Simulation summary

r2SCAN+U predicts that monoclinic SrFeF5 [C2/c] has an electron density of states mass of 40 m_e, an effective density of conduction states at 300 K of 6.4e+21 per cm³, a distance to the next conduction band of its spin of 0.13 eV, a hole mass of 8.6 m_e, a hole density of states mass of 16 m_e and an effective density of valence states at 300 K of 1.6e+21 per cm³.
r2SCAN gives orthorhombic Y5ZrPt6 [Immm] a mean Bader charge (Y) of 1.74 e, a mean Bader charge (Zr) of 1.81 e and a mean Bader charge (Pt) of -1.76 e.
r2SCAN+rVV10 gives Rb2MgTiS4 [I-4] a mean Bader basin volume (Rb) of 29.1 Å³, a mean Bader basin volume (Mg) of 6.5 Å³, a mean Bader basin volume (Ti) of 10.3 Å³ and a mean Bader basin volume (S) of 38.2 Å³.
r2SCAN predicts that tetragonal Zr5PtGa2 [I4/mcm] has a field gradient Vzz (Ga) of -4.08 ×10²¹ V/m², a field gradient's asymmetry (Ga) of 0.80, a quadrupole coupling size (Ga) of 16.9 MHz and a highest NQR line (Ga) of 9.29 MHz.